Computed values

Migration of the oxygen interstitial in Ni (nickel) (Fm3̄m) (ferromagnetic, at the highest saddle for diffusion in three dimensions, O next to 4 Ni) was studied in RPBE (remark: rough, from a coarse k-mesh), where its trace of the relaxation volume tensor equals 12.3 Å^3.

Within r²SCAN, V_O defect in amorphous Ga-Zn oxide, Ga/Zn = 1/2 (156-atom sample no. 4) (remark: a learned potential made the glass; not checked against measurements) is found to have a mean ΔE over all O sites (local relaxation only, reference: most stable form found), charge +2 of 1.80 eV and a std. dev. of the energy over all O sites, charge +2, locally relaxed structures of 0.74 eV.

CH₂OH* decomposition to HCHO* + H* over Mo/N-terminated β-Mo₂N(001) was studied in optB88-vdW//rev-vdW-DF2 (remark: not checked against measurements; the program warned about an electronic state), where its ΔrE for separately adsorbed species equals -0.84 eV.

Within LDA, P42/nmc-phase HfO₂ whose cation sites are 3.12% Mg and whose O sites are 1.56% vacant, the vacancies compensating the dopant (clamped to the polar phase's (001) plane at 0% biaxial strain, in its own lowest orientation, one quasi-random Hf31MgO63 cell) (remark: not checked against measurements; the tetragonal cell is distorted, and is tetragonal only on average) is found to have a mean high-frequency relative permittivity of 5.08.